Calculations on Ni replacing Y in C-type Y2O3 (charge -2, spin 1/2, on the Y site with 6 O at a mean 2.28 Å, about C1 symmetry, nucleus: Ni with 3 O at 2.01 to 2.06 Å, part of the defect and with the most spin) with r²SCAN on HSE06 geometries (remark: transition-metal guests' couplings missed their lab check; much of the isotropic part may be the PAW potential's error; the orbital term is left out, and may be large) yield an isotropic ⁶¹Ni hyperfine interaction of 151 MHz.